Computed values

| Crystal | Space group | System | experimental value | Theory | Result |
|---|---|---|---|---|---|
| rocksalt hafnium carbide | No. 225 | (001)-oriented surface, 11.6 Å film | HfC (Fm-3m): work function = 3.4 eV | DFT (PBE) | electron work function 4.17 eV |
| PtPdSe2S2 | No. 2 | Br_{Se} center (next to 2 Pt and 1 Se), 12.5% Br | - | r2SCAN+rVV10 | cell spin magnetic moment 1 μ_B; maximum local spin moment 0.340 μ_B |
| Cu3Si | - | (100) film, about 7 Å thick | - | DFT (PBEsol) | a-axis lattice constant 3.588 angstrom; length of lattice vector b 7.132 angstrom; average nearest-neighbour interatomic distance 2.424 angstrom; thickness d from the bottommost to the topmost atom 5.299 angstrom |
| WC-type niobium nitride | No. 187 | (11-20)-oriented surface, 7.3 Å film | - | DFT (PBE) | D(E) averaged from about 0.2 eV below to about 0.2 eV above E_F 0.560 states/eV per atom |